rev-vdW-DF2 predicts that the band of the scissor of SiH2 bonded to two Si (one mode per cell) at the reacting site before the step Cl* + H* → HCl(g) (with both atoms from the first of two neighbouring top atoms that aren't dimerised (SiH-Cl and SiH-H); each site atom also has an outer H) on H/Si(001)-(2×1) (fully covered apart from the reacting sites) (2.4 nm² cell) (remark: not checked against measurements) has an infrared intensity (per cell, field normal to the surface) of 15 km/mol.